{"compound": "P4/nmm BaHI(001) on Ia-3 Sc2O3(100)", "method": "r2SCAN+rVV10", "interfacial work of separation [J m-2]": 0.702, "shortest film–substrate distance [Å]": 2.43, "interface dipole potential [eV]": -0.244}